* Mo(PF3)5 on the (110) surface of molybdenum precovered with 6.8 oxygen atoms per nm², 1.75 nm² cell: r2SCAN+rVV10//rev-vdW-DF2 (remark: the same calculation in rev-vdW-DF2 missed its lab check on clean surfaces; a bond is so stretched that an adsorbate may be little more than its pieces) ΔE_form (ref. Mo(s), HF(g), PH3(g), H2(g)) -11.85 eV
* ferroelectric o-phase (Pca21) ZrO2 (001) layer between two grounded Ti-terminated TiC (111) contacts, 8 cation planes thick, rock-salt TiC strained to fit the film, abrupt single-domain model, polarization counted from cubic fluorite: RPBE on r2SCAN+rVV10 geometries (remark: not checked against measurements; the film became distorted at an interface) through-thickness electric field in the film (positive along P, negative against it) -0.7 MV/cm
* Ge(100)-(2×1) with each dimer capped by two H, one per atom, plus 3.1 adsorbed O per nm², 1.28 nm² cell: r2SCAN+rVV10 (remark: a rebuilt layer, which a real surface needn't reach; from a provisional projection) mean O–H bond ICOHP for added O coordinated by 1 Ge and 1 H atoms -9.11 eV, average ICOBI bond order of the O–H bonds of added O bonded to 1 Ge and 1 H 0.80, mean O-Ge ICOHP for added O bonded to 1 Ge and 1 H -7.18 eV, average O–Ge bond order (ICOBI) for added O coordinated to 1 Ge and 1 H 0.81
* gas-phase dissociative electron attachment e⁻ + NbCl5(OMe2) → NbCl5⁻ + Me2O: ωB97M-V//ωB97X-D3(BJ) (remark: not checked against measurements) thermodynamic threshold energy at 0 K -2.62 eV
* amorphous mixed oxide of indium, gallium and zinc in the atomic proportions 2:1:2, O atom (bonded to 2 In, 1 Ga and 1 Zn; 2.91 Å from the defect) at an O vacancy (charge 0; the missing O was bonded to 1 In, 1 Ga and 1 Zn; nearest metals Ga at 1.6 Å, In at 1.6 Å, Zn at 2.0 Å, In at 3.3 Å and Zn at 3.4 Å): DFT-r2SCAN (remark: such values missed their lab check; a learned potential made the glass) ¹⁷O quadrupole coupling constant (C_Q) 2.30 MHz, electric field gradient asymmetry parameter 0.30
* WBr5(g) + 5/4 N2H4(g) → W(s) + 5/4 N2(g) + 5 HBr(g): CCSD(T) with measured sublimation enthalpies heat of reaction at 298 K (ΔH) -1.03 eV
* ScAl7N8 in Cm, Mn on Al's site, an ordered alloy, on the 2a site with 4 N neighbours at a mean 1.91 Å: DD-RSH-CAM nearest-neighbour Mn–N distance, charge state 0 1.98 Å, Mn dopant offset from the lattice site at q = 0 0.05 Å, nearest-neighbour Mn–N distance, charge state -1 2.07 Å, Mn dopant offset from the lattice site at q = -1 0.03 Å
* underdense amorphous InGaZnO4 of density 4.75 g/cm³, O atom (bonded to 2 In, 1 Ga and 1 Zn; 2.67 Å from the defect) at an O vacancy with one H 4.1 Å away (charge +1; as H on metal; the missing O was bonded to 2 Ga and 1 Zn; the metals nearest to the vacant site are Zn at 2.0 Å, Ga at 2.5 Å, Ga at 3.3 Å, In at 3.6 Å and In at 3.7 Å): DFT-r2SCAN (remark: such values missed their lab check; a learned potential made the glass; includes a lasting rearrangement of the glass) ¹⁷O quadrupole coupling constant (C_Q) -3.14 MHz, electric field gradient asymmetry parameter 0.27
* amorphous TiSi2O6, one Kr atom, at one cell's bottleneck, in a ring of 3 Ti, 4 Si and 7 O atoms, centred 2.19 Å from the nearest atom of the undisturbed glass, closest contact Kr to O 2.66 Å: rev-vdW-DF2 on r2SCAN+rVV10 geometries (remark: not checked against measurements; a learned potential made the glass; counted from a lower form of the glass) overall diffusion barrier along the optimal minimum-energy path (MEP) through the glass, referenced to the lowest-energy site 1.96 eV
* the reaction Hf(cyclo[CCHCHCHCH])(CH3)2(Cp)* → Hf(CH3)2(Cp)* + cyclo[CCHCHCHCH]* on Hf/N-terminated HfN(100): rev-vdW-DF2 (remark: this method missed its lab check; a much lower path may exist) activation barrier relative to the adsorbed reactant 2.39 eV
* gas-phase ion-pair formation e⁻ + ScCl3(NHMe2) → ScCl2(NHMe2)⁺ + Cl⁻ + e⁻: CCSD(T)//ωB97X-D3(BJ) (remark: not checked against measurements) thermodynamic threshold energy at 0 K 7.89 eV
* a-In2O3, In atom (neighbours O at 2.13, 2.18, 2.22, 2.40 and 2.44 Å; H at 1.81 Å; nearest metal In at 3.05 Å; 1.81 Å from the defect) at interstitial H (charge -1; as H on metal; nearest metals In at 1.8 Å, In at 2.0 Å, In at 2.9 Å, In at 3.1 Å and In at 3.1 Å): DFT-r2SCAN (remark: not checked against measurements; a learned potential made the glass; usually not the lowest form at this charge; includes a lasting rearrangement of the glass; without the cell's charged background, about 0.2 eV higher per unit of positive charge; with the core hole its sign may differ) initial-state contribution to the In 1s binding energy shift from the average over In atoms in the defect-free film 0.38 eV, In 1s BE shift (initial state only, same atom, defective minus pristine) 0.14 eV
* α-quartz SiO2 in P3221, F on O's site next to a vacancy of O, net spin 0 μB at charge +3 and 1 μB at charge +2, in a metastable form at charge +3: DFT-r2SCAN (remark: one charge is never the lowest (negative U); the pair isn't bound at some charges; an unsure charge correction; the carrier changes its orbital on the way; one vibration describes it poorly; from an extrapolated curve; such barriers missed their lab check, and real ones can be far lower) activation barrier for capture of a hole at charge +2, Marcus model 0.58 eV
* gaseous PdOBr, name: bromooxopalladium: G0W0@ωB97X-D3(BJ)//ωB97X-D3(BJ) (remark: not checked against measurements) ionisation energy of occupied level 13, counted from the highest, degenerate levels grouped 23.3 eV, ionisation energy of occupied level 14, counted from the highest, degenerate levels grouped 28.1 eV, ionisation energy of occupied level 15, counted from the highest, degenerate levels grouped 31.4 eV
* interstitial O in the HfO2/Si(001) interface region, 0.9 Å into the Si from interface 2, the lower (001) face of Si against HfO2, bonded to 2 Si at charge 0, bonded to 2 Si at charge -2: HISS (remark: one site in one model; one charge is only metastable; its rebonding leaves an atom further out short of a bond; the same calculation in HSE06 missed its lab check) E(0/-1) − EV, with EV of Si 4.10 eV
* amorphous mixed oxide of indium, gallium and zinc in the atomic proportions 5:1:6, O atom (neighbours In at 2.06 Å (which has 6 O), In at 2.08 Å (5 O), In at 2.14 Å (6 O); 3.62 Å from the defect) at an O vacancy (charge 0; the missing O was bonded to 4 Zn; nearest metals Zn at 1.5 Å, Zn at 1.6 Å, Zn at 1.7 Å, Zn at 2.9 Å and Zn at 3.2 Å): LAK ΔSCF on r2SCAN geometries (remark: not checked against measurements; a learned potential made the glass) ΔBE(O 1s) relative to the O mean in the defect-free film -0.31 eV
* reaction Mo((CH3)3CN)2(N(CH3)2)2* → Mo((CH3)3CN)2(N(CH3)2)* + N(CH3)2* on Mo/Si-terminated tetragonal MoSi2(110): r2SCAN+rVV10//rev-vdW-DF2 (remark: the same calculation in rev-vdW-DF2 missed its lab check; only an estimate, as no saddle converged) activation barrier relative to the adsorbed reactant 0.51 eV, ETS − E(gas-phase reactant) -2.80 eV
* reaction Rh(acac)(cod)* → Rh(cod)* + acac* on Rh(211) precovered with 1.1 acac per nm², 1.78 nm² cell, acac: acetylacetonate, cod: 1,5-cyclooctadiene: rev-vdW-DF2 (remark: this method missed its lab check on clean surfaces' barriers; the barrier may be far too high, as the path may not begin at the reactant's lowest pose; the clean surface was searched harder than the layer) ETS(covered) − ETS(clean), both relative to the gas phase 1.38 eV
* the reaction SiI2OC(CH3)(CHC(CH3)(O))* → SiIOC(CH3)(CHC(CH3)(O))* + I* on Co/Si-terminated CoSi2(110): r2SCAN+rVV10//rev-vdW-DF2 (remark: not checked against measurements) ΔrE for separately adsorbed species -0.48 eV
* the reaction Al(Me-amd)I2* → Al(Me-amd)I* + I* on Al/Ir-terminated IrAl(110), Me-amd: N,N'-dimethylacetamidinate: RPBE//rev-vdW-DF2 (remark: this method puts whole depositions too far uphill; an adsorbate has partly split) ΔrE for separately adsorbed species -1.16 eV
* gaseous NbCl5(NHMe2)⁺, doublet, in loosely held pieces, cation of: pentachloro(dimethylamine)niobium: ωB97X-D3(BJ) Hirshfeld partial charge on niobium 0.76 e, lowest Cl Hirshfeld atomic charge -0.22 e, highest q_Hirshfeld among the Cl atoms -0.05 e, Hirshfeld ρs(Nb) 0.00, integrated spin density on each Cl atom (Hirshfeld partitioning) 0.00
* MgCl2 layer stacked antiparallel on PtSe2 in the stacking midway between AbC AcB and AbC BaC, sites lettered from the bottom, anions in capitals, strained to a common lattice: HSE06-D3(BJ) on r2SCAN+rVV10 geometries (remark: not checked against measurements; sensitive to the layer spacing, which this method didn't relax) E_tot − E_tot(AbC AcB stacking) 17.92 meV per unit cell
* pristine tantalum (110) substrate, Cl atom (in ClSi; bonded to Si) of reacted Si2Cl6 (split into ClSi (on Ta), 5 × Cl (on Ta) and Si (on Ta)), coverage 0.81 per nm²: r2SCAN on r2SCAN+rVV10 geometries (remark: other products may be lower) net Bader charge of the chlorine atom in the ground state -0.77 e, Cl Bader charge (core-hole state, incl. hole charge) -0.09 e, Bader electron gain ΔN of the adsorbate in response to core ionization (overestimates the transferred charge) 0.90
* 4H-silicon carbide, N interstitial paired with a N substitutional on C, on the quasi-cubic site of C, net spin 1 μB at charge +1 and 0 μB at charge 0, in a metastable form at charge 0: DFT-r2SCAN (remark: it has rearranged away from the named sites; such values missed their lab check) PL band width W(0 K) for electron capture by the +1 state 0.33 eV